Q: What does r²SCAN give for laurionite-type Ba(OH)Cl?
A: The average phonon frequency of the Ba atoms is 89 cm^-1, the average phonon frequency of the O atoms is 305 cm^-1, the average phonon frequency of the H atoms is 1623 cm^-1 and the average phonon frequency of the Cl atoms is 139 cm^-1.

Q: What does r²SCAN give for AgAl3As2Se2 (space group P-4m2, No. 115)?
A: The √⟨u²⟩ per Cartesian component for Ag at 0 K is 0.056 Å, the √⟨u²⟩ per Cartesian component for Al at 0 K is 0.052 Å, the √⟨u²⟩ per Cartesian component for As at 0 K is 0.041 Å and the √⟨u²⟩ per Cartesian component for Se at 0 K is 0.045 Å.